Ta2Pd9Zn (space group P4/mmm), Ti substituting for Ta, 1 in 8 / r²SCAN (remark: doubtful) / average DOS within approximately ±0.4 eV of the Fermi level: 0.213 states/eV per atom
Chevrel-phase Mo$_{3}$Te$_{4}$, Au-on-Mo substitution, 1 of 12 replaced / HSE06 / calculated energy of the lowest unoccupied state relative to the highest occupied state: 0.000 eV